Calculated properties

Crystal  Symmetry  Functional  Remark  Result
Li5PS  P4/mmm, #123  AFQMC  -  cohesive energy 3.181 eV/atom
TaNiB4  Cmmm, #65  PBEsol+DMFT  -  largest lasting moment of a d shell in the paramagnet 0.073 μB; largest instantaneous moment of a d shell 1.056 μB; mass enhancement of the quasiparticles 1.098
BiTeF  P3m1, #156  SevenNet-l3i5+D3(BJ) (machine-learned potential)  -  shear modulus (Hill average) 14.03 GPa; Young's modulus (Hill average) 37.46 GPa; elastic constant C11 91.37 GPa; elastic constant C12 48.70 GPa; elastic constant C13 32.39 GPa; elastic constant C33 27.56 GPa
Sc2AgGa  Fm-3m, #225  LDA  without LO-TO splitting  top optical phonon 221 cm⁻¹